## orthorhombic NbTaAsP (Imm2), biaxial ε∥ = -2.4%, (100) plane
DFT-PBEsol results
maximum first-shell bond length around niobium: 2.567 Å
strain perpendicular to the (100) plane: 2.189 %

## orthorhombic NbTiO4 (Cmmm), uniaxially strained by -1.5% along [100]
DFT-PBEsol results
maximum first-shell bond length around niobium: 2.033 Å
avg. transverse strain εT: 0.264 %

## orthorhombic VNbTiN3 (Imm2)
DFT-PBE results
maximum first-shell bond length around niobium: 2.214 Å

## orthorhombic Mo2WNbTa2 (Cmm2), biaxial ε∥ = +0.5%, (100) plane
DFT-r2SCAN results
maximum first-shell bond length around niobium: 2.822 Å
strain perpendicular to the (100) plane: -0.426 %